| Compound | Space group | Case | Functional | Remark | Result |
|---|---|---|---|---|---|
| BaSrHg2P2 | P-3m1 | - | MACE-MPA-0 (machine-learned potential) | - | bulk modulus 39 GPa |
| LiHfRhPb | F-43m | - | r²SCAN | - | average volume per atom 17.1 A^3/atom |
| titanite-type CaGe₂O₅ | #15 | shear strain of +3.6% between the [100] and [010] directions | rigid-ion Morse (force field) | - | strain energy 2.769 meV atom⁻¹; shear stress τ 2.070 GPa |
| Pt₁₀InPb | #47 | - | GGA-PBEsol | - | bulk modulus 234 GPa |
| Ca2MnO3 | Immm | - | r²SCAN | - | calculated electronic band gap 2.65 eV |
| IrAsTe | Pca21 | - | GGA-PBEsol | - | average volume per atom 19.6 A^3/atom |
| TaF₃Br | #12 | - | TASK | doubtful | m_e* 8.12 m₀ |
| PdPtGe | #186 | biaxial ε_∥ = -1.2%, (0001) plane | GGA-PBEsol | - | DOS near E_F (about ±0.2 eV) 0.326 states/eV per atom; strain energy 2.999 meV atom⁻¹; average in-plane normal stress (+ tensile, − compressive) -2.572 GPa |
| ZrCoGa₅ | #123 | - | PBEsol+DMFT | - | maximum dynamically screened moment of a d shell in the paramagnetic state 0.075 μB; highest instantaneous on-site magnetic moment of the d electrons 1.341 μB; quasiparticle mass enhancement factor m*/m_b 1.087 |
| Pd7Ge3Si | P-6m2 | - | r²SCAN | - | DOS near E_F (about ±0.4 eV) 0.388 states/eV per atom |
| Pb₂Si₇C | #160 | - | HSE | doubtful: it includes the strain energy of another functional's geometry | enthalpy of formation 0.41 eV atom⁻¹ |
| PbSnMgTe₃ | #12 | C2 atomic arrangement with 57% mixed pairs | AK13 | - | m_e* 0.31 m₀ |